Computed values

r²SCAN predicts that LaPdPtGe2 in P4/nmm has a volume of 19 Å³ per atom.